amorphous In-Zn oxide (In:Zn = 5:1), O atom (bonded to 3 In and 1 Zn; to 2 In and 2 Zn without the defect; 2.86 Å from the defect) at an O vacancy holding one H (charge +1; as H on metal; the missing O was bonded to 4 In and 1 Zn; nearest metals Zn at 1.9 Å, In at 2.4 Å, In at 2.6 Å, In at 2.8 Å and In at 2.8 Å); LAK on r2SCAN geometries (remark: such values missed their lab check; a learned potential made the glass); nuclear quadrupole coupling constant C_Q of ¹⁷O -2.14 MHz
low-density amorphous InGaZnO<sub>4</sub> (4.75 g/cm³), O atom (bonded to 1 In, 1 Ga and 2 Zn; 2.87 Å from the defect) at an O vacancy (charge 0; the missing O was bonded to 1 In, 2 Ga and 1 Zn; nearest metals Ga at 1.6 Å, In at 2.1 Å, Ga at 2.2 Å, Zn at 2.5 Å and Ga at 2.9 Å); HSE06 on r2SCAN geometries (remark: such values missed their lab check; a learned potential made the glass); nuclear quadrupole coupling constant C_Q of ¹⁷O 2.65 MHz